Simulation summary

## BeGa2S4 [P-42m]
HSEsol results
formation enthalpy: -0.9 eV per atom